Simulation summary

Formula & Case & Functional & Remark & Adsorption energy (negative if bound) [eV] \\
\hline
SiCl4 adsorbed on α-cristobalite SiO2(101) with 4.9 Si-H per nm² & coverage 0.61 per nm², intact & RPA+rSE@PBEsol//r²SCAN+rVV10 & not checked against measurements & -0.31 \\
Ir(EtCp)(cod) adsorbed on Ir(111) precovered with 1.2 (EtCp) per nm² & 1.61 nm² cell, cod: 1,5-cyclooctadiene & r²SCAN+rVV10//rev-vdW-DF2 & the same calculation in rev-vdW-DF2 missed its lab check on clean surfaces & -1.63 \\